Calculated properties

| Compound | Theory | Remark | Result |
|---|---|---|---|
| a-Zr₆₂Ni₃₈ | DFT (r2SCAN) | a learned potential made the glass | ρ (Kubo-Greenwood, 300 K) 170 uOhm cm |
| melt-quenched amorphous 48.8SiO₂–22B₂O₃–29.3BaO (mol%) | DFT (r2SCAN) | a learned potential made the glass | static dielectric constant ε0 7.078 |
| melt-quenched amorphous 71.8HfO₂–28.2Nb₂O₅ (mol%) | r2SCAN+rVV10 | a learned potential made the glass | optical dielectric constant 4.45; static dielectric constant ε0 19.6 |
| a-Ni₆₂Zr₂₅Si₁₃ | DFT (r2SCAN) | a learned potential made the glass; not converged | Seebeck coefficient S at 300 K 1.0 uV/K |